First-principles data

| Compound | Symmetry | Case | Theory | Result |
|---|---|---|---|---|
| LaPt4Al3 | R-3m | +2.25% (11-20) biaxial strain | DFT (PBEsol) | atomic volume 17.8 Å³/atom |
| Mg2In3GaO8 | R-3m | -3.6% (11-20) biaxial strain, out-of-plane dimension fixed | r2SCAN meta-GGA | theoretical minimum direct energy gap 3.068 eV |